Calculated properties

r²SCAN gives trigonal MgLaIr2Ge2 [P-3m1, #164] a mean density of states in a window of roughly ±0.2 eV centred on EF of 0.644 states/eV per atom. r²SCAN gives trigonal YCu3P2 [P-3m1, #164] a formation energy of -0.7 eV per atom. vdW-DF-C09 predicts that rhombohedral Pt3Ag2 [R-3m, #166] (remark: doubtful: it includes the strain energy of another functional's geometry) has a formation energy of 0.0 eV per atom. N12-SX predicts that a substitutional germanium impurity at the phosphorus site (Ge_{P}) in a sheet of CaPS3 (1 in 6) has a net spin magnetisation per cell of 1 μB. LDA predicts that a tetragonal ScZrIn(100) slab [I4mm, #107] (4.9 Å film) (remark: doubtful: it includes the strain energy of another functional's geometry) has a surface energy of 1.8 J m-2. HSE12s gives rhombohedral CaCoNi2Ga4 [R-3m, #166] a mean density of states in a window of roughly ±0.2 eV centred on EF of 0.406 states/eV per atom. r2SCAN+D3(BJ) gives neutral indium on the sulfur site (In_{S}) in trigonal InGa3Te3S [P3m1, #156] (32-atom cell) (remark: doubtful: the moment doesn't fit the electron count, so bands are partly filled on this k-mesh) a net spin magnetisation per cell of 0.778 μB and a maximum local spin moment of 0.130 μB. MS-PBEl gives monoclinic Na3AgAu2C6 [C2/m, #12] an average volume per atom of 19 Å³ per atom. PBEsol predicts that a neutral phosphorus vacancy defect (v_{P}) in rhombohedral RbNa2Cu3P2 [R-3m, #166] (32-atom cell, from the pure elements) has an E_f of 2.9 eV. LDA predicts that Ti2AlSn [P4/mmm] has a mean density of states in a window of roughly ±0.4 eV centred on EF of 0.796 states/eV per atom. MS-PBEl predicts that the (110) surface of YbVO4 [I41/amd] (9.9 Å film) (remark: 4f levels left out; 4f moments left out) has a maximum local spin moment of 0.000 μB. Experimentally, Ga0.5In0.5As (alloy, F-43m) has a band gap of 0.72 eV (polycrystal, 300 K, direct, n = 5e16 to 2.5e18 cm-3, photoconductivity). HSEsol gives a chalcopyrite InGaAs2(110) slab (6.2 Å film) a calculated minimum direct band gap of 1.317 eV. r2SCAN+SOC predicts that a monoclinic TiIrAu(100) slab [C2/m, #12] (4.4 Å film) has a work function φ of 4.7 eV. HSE06 predicts that neutral vanadium on the germanium site (6-fold site) in trigonal V10Ge7 [P-31m, #162] (34-atom cell) has a mean density of states in a window of roughly ±0.4 eV centred on EF of 0.485 states/eV per atom. PBEsol gives an orthorhombic LaZn2GaAl(010) slab [Imm2, #44] (10.5 Å film) a work function φ of 3.9 eV. PBEsol predicts that monoclinic In2PSb [Cm, #8] has a formation energy of -0.1 eV per atom.